Compound; Symmetry; Case; Functional; Conduction band minimum below the vacuum level [eV]; experiment
C14H14Cl2N4Pb(102) slab; P2/c, no. 13; outermost layer H, subsurface H and CH2Cl, from the bulk band edges; HSE06; 3.23; -
GaNbO4 (gallium niobate); C2/m, no. 12; (001) slab, outermost layer 2 O, subsurface Ga, from the bulk band edges; r²SCAN; 3.45; -
ZnSe2O5; Pbcn; (010) surface, ending in ZnO3 over 2 Se, from the bulk band edges; HSE06; 3.45; -
SnS (tin monosulfide); Cmc2_1, no. 36; (150) slab, outermost layer Sn, subsurface S and Sn, from the bulk band edges; HSE06; 3.25; SnS (Pnma): electron affinity 3.65 eV (single crystal, 300 K, XPS and IPES)
RbLiMoO4; Cc; (31-1) surface, ending in O over O, from the bulk band edges; r²SCAN; 2.44; -
NiSnTh(110) slab; F-43m, no. 216; outermost layer NiSnTh, subsurface NiSnTh, from the bulk band edges; r²SCAN; 3.32; -
Br2Hg2S2Sn(001) slab; P2_1/c, no. 14; outermost layer 2 Br (out of HgBr2), subsurface Sn, S and Sn, from the bulk band edges; r2SCAN+rVV10; 3.98; -
BaF4H2O2Te(100) slab; Pmn2_1, no. 31; outermost layer H, subsurface OF, from the bulk band edges; HSE06; 1.54; -
Bi2OS2(100) slab; C2/m, no. 12; outermost layer S, subsurface Bi, from the bulk band edges; r2SCAN+rVV10; 3.80; -
Ba3Ca2SrTe6(100) slab; C2/m, no. 12; outermost layer Te, subsurface BaCaTe, from the bulk band edges; HSE06; 2.70; -
Ba2MnO3(10-1) slab; C2/c, no. 15; outermost layer BaMn, subsurface BaO2, from the bulk band edges; r2SCAN+U; 0.02; -
LaY3O6; C2; (001) surface, ending in Y over O, from the bulk band edges; r²SCAN; 0.32; -
MgHgS2; R3m; (01-18) surface, ending in HgS (out of MgHgS2) over MgHgS2, from the bulk band edges; r²SCAN; 5.07; -
Mn3O6W(11-20) slab; R-3, no. 148; outermost layer half a layer of Mn, subsurface 2 O, from the bulk band edges; r2SCAN+U; 2.41; -
Ag2Al2TeSe3; C2; (001) surface, ending in Ag over Te, from the bulk band edges; r2SCAN+rVV10; 3.91; -
C7H5LaO7S; P-1; (100) surface, ending in H (out of 4 H) over H, O, O, O, C, 3 H (out of 4 H) and LaO, from the bulk band edges; HSE06; 2.57; -